hexagonal La2O3 [P-3m1], N on O's site next to a vacancy of O, charge -1, on the O site with 6 La at 2.73 Å and the O site with 4 La at 2.37 to 2.45 Å
functional: r2SCAN meta-GGA
remark: such values missed their lab check, which had only other elements
initial-state La 3d core-level binding-energy shift relative to the perfect crystal, averaged over 2 atoms 2.0 Å from the defect center: -0.49 eV
initial-state La 3d core-level shift ΔEB with respect to the perfect crystal for the atom at 2.9 Å from the defect centre: -0.17 eV
initial-state La 3d core-level shift ΔEB with respect to the perfect crystal for the atom at 3.4 Å from the defect centre: -0.36 eV
initial-state La 3d core-level shift ΔEB with respect to the perfect crystal for the atom at 3.5 Å from the defect centre: -0.25 eV
initial-state La 3d core-level shift ΔEB with respect to the perfect crystal for the atom at 3.7 Å from the defect centre: -0.32 eV
initial-state La 3d core-level binding-energy shift relative to the perfect crystal, averaged over 2 atoms 4.0 Å from the defect center: -0.22 eV